r²SCAN gives tetragonal AlZn$_{2}$AgSe$_{4}$ in I$\bar{4}$ a net magnetization of 0.00 μB/atom.

r2SCAN+U predicts that cryolite-type sodium hexafluorochromate(III) (remark: the magnetic order is undecided) has a net magnetization of 0.30 μB/atom.

GGA-PBEsol gives LaMnSi in P4/nmm a net magnetization of 0.59 μB/atom. As measured, it has a saturation moment per atom of 0.08 μB (PbFCl type).

r²SCAN gives GdTeI in Pmmn a net magnetization of 0.00 μB/atom.

r²SCAN predicts that tetragonal Rh$_{2}$YSi$_{2}$ in I4/mmm has a net magnetization of 0.00 μB/atom.

r²SCAN gives intermetallic Tm$_6$CoBi$_2$ in P$\bar{6}$2m, hexagonal (remark: 4f moments left out) a net magnetization of 0.35 μB/atom.

r²SCAN gives monoclinic Zn$_{5}$Pd$_{2}$ in C2/c a net magnetization of 0.00 μB/atom.

r²SCAN predicts that triclinic WSn$_{15}$Bi$_{16}$O$_{56}$ in P$\bar{1}$ (remark: the magnetic order is undecided) has a net magnetization of 0.02 μB/atom.